Calculated properties

Ca2CdO3 (calcium cadmium oxide) (Immm) was studied in LDA, where its hole effective mass (harmonic mean over directions) equals 1.125 mₑ.
Cd2Zn2Se3Te (C2) was studied in PBEsol, where its hole effective mass (harmonic mean over directions) equals 0.165 mₑ, its Voigt–Reuss–Hill shear modulus equals 20.29 GPa, its modulus of elasticity (Hill average) equals 54.15 GPa, its ν (Hill average) equals 0.335 and its isotropic aggregate VP equals 3.797 km/s.